Simulation summary

We ran LDA on Ga-site Cu (4-fold site) in tetragonal intermetallic Ca$_{2}$ZnGa$_{3}$Al$_{4}$ (No. 115) (substitution level 1/12) (remark: doubtful: it includes the strain energy of another functional's geometry) and found that its energy of substitution is -0.1 eV.
When Po-site Sb in cubic Rb$_{2}$PoBr$_{6}$ (No. 225) (substitution level 1/4) is calculated with vdW-DF2 (remark: doubtful: it includes the strain energy of another functional's geometry), the energy of substitution is 0.1 eV.
We ran r²SCAN on Si-site Co in C40 CrSi$_{2}$ (substitution level 1/18) and found that its energy of substitution is 1.0 eV.
We ran PET-OMat-S (machine-learned potential) on Cd substituting for Al in beta1-Cu3Al (Fm-3m) (1 in 8) and found that its energy of substitution is 1.1 eV.